DFT results

| Compound | Method | Minimum Mo-Mo distance [angstrom] |
|---|---|---|
| Σ3(77-2)/(1 1 10)[1-10] asymmetric tilt GB in bcc Mo | r2SCAN | 2.46 |